Calculated properties

compound & symmetry & functional & result \\
\hline
orthorhombic Sc$_{3}$PN & Cmcm, no. 63 & r²SCAN & shortest Sc–N bond length 2.19 Å; shortest Sc–P bond length 2.65 Å \\
Sr2Ca & P-3m1 & r²SCAN & shortest Sr–Ca bond length 4.13 Å \\
Ba4Al5 & P63/mmc & r²SCAN & nearest-neighbour spacing d(Al–Al) 2.74 Å; shortest Ba–Al bond length 3.52 Å \\
monoclinic RbCl$_{2}$F$_{8}$ & C2/m, no. 12 & r²SCAN & shortest Cl–F bond length 1.74 Å; shortest Rb–F bond length 3.06 Å \\
cubic Na3MnH6 & Fm-3m, no. 225 & r²SCAN & shortest Mn–H bond length 1.64 Å; shortest Na–H bond length 2.13 Å \\
monoclinic Sr$_{4}$PaN$_{4}$ & C2/m, no. 12 & r2SCAN+rVV10 & shortest Pa–N bond length 2.31 Å; shortest Sr–N bond length 2.51 Å \\
orthorhombic Sr$_{5}$In$_{2}$N$_{4}$ & Cmce, no. 64 & r²SCAN & shortest In–N bond length 2.18 Å; shortest Sr–N bond length 2.56 Å \\
rhombohedral MgZr$_{2}$C & R3m, no. 160 & r²SCAN & shortest Zr–C bond length 2.28 Å; nearest-neighbour spacing d(Mg–Mg) 3.33 Å \\